CH3CHCHC* → CH2CHCHC* + H* on Al/Ir-terminated IrAl(110) was studied in optB88-vdW//rev-vdW-DF2 (remark: the same calculation in rev-vdW-DF2 missed its lab check), where its activation barrier from the adsorbed reactant equals 0.65 eV.
Within RPBE//rev-vdW-DF2, the reaction C2H4* → 2 CH2* on Si-terminated NiSi2(111) (remark: the barrier may be too low, as DFT didn't follow the whole path) is found to have an activation barrier from the adsorbed reactant of 1.79 eV and an energy of the transition state relative to the gas-phase reactant of 1.22 eV.
Within optB88-vdW//rev-vdW-DF2, the reaction CCHCHCHC* → CHCHC* + CHC* on Ru(0001) (remark: the same calculation in rev-vdW-DF2 missed its lab check) is found to have an activation barrier from the adsorbed reactant of 1.79 eV.
Within rev-vdW-DF2, surface decomposition of CH2C(CH2)N* to CH2C(CH)N* + H* on the Al termination of θ-CuAl2(001) (remark: this method missed its lab check; the surface itself rearranges) is found to have an activation barrier from the adsorbed reactant of 1.97 eV.
Within optB88-vdW//rev-vdW-DF2, CH3CC(a) → CH3C(a) + C(a) on the rhodium (111) surface (remark: the same calculation in rev-vdW-DF2 missed its lab check) is found to have an activation barrier from the adsorbed reactant of 0.70 eV.
the reaction cyclo[CH(SiI2)CHCHCHCH]* → cyclo[CH(SiI)CHCHCHCH]* + I* on Ni-terminated δ-Ni2Si(100) (axes b < a < c) was studied in optB88-vdW//rev-vdW-DF2 (remark: the same calculation in rev-vdW-DF2 missed its lab check), where its activation barrier from the adsorbed reactant equals 0.06 eV.
*Ta(CH3)2 → *Ta(CH3) + *CH3 on the Si-terminated (10-12) facet of TaSi2 was studied in optB88-vdW//rev-vdW-DF2 (remark: the same calculation in rev-vdW-DF2 missed its lab check), where its activation barrier from the adsorbed reactant equals 0.21 eV.
the reaction Ta(CH3)2Cl* → Ta(CH3)2* + Cl* on Al-terminated Al3Ta(110) was studied in rev-vdW-DF2 (remark: this method missed its lab check), where its activation barrier from the adsorbed reactant equals 0.52 eV.
Within RPBE//rev-vdW-DF2, the formation of CH3CH2CH* and an adsorbed hydrogen atom from CH3CH2CH2* on silicon-terminated C49-type TiSi2(021) (Miller indices for a < c < b) is found to have an activation barrier from the adsorbed reactant of 1.06 eV.
the reaction Ta(HI)NI2* → TaNI2* + HI* on N-terminated ε-TaN(10-11) was studied in rev-vdW-DF2 (remark: this method missed its lab check; the saddle is mainly another motion than the bond's breaking; further bonds break past the saddle), where its activation barrier from the adsorbed reactant equals 0.23 eV.
Nb(CH3)2Cl(a) → Nb(CH3)2(a) + Cl(a) on the Si-terminated (10-12) face of NbSi2 was studied in rev-vdW-DF2 (remark: this method missed its lab check; the surface itself rearranges), where its activation barrier from the adsorbed reactant equals 0.67 eV.
Within RPBE//rev-vdW-DF2, the reaction SiH2F2* → SiH2F* + F* on Mo(321) (remark: it probably has a faster way to split; further bonds break past the saddle) is found to have an activation barrier from the adsorbed reactant of 0.29 eV and an energy of the transition state relative to the gas-phase reactant of -1.06 eV.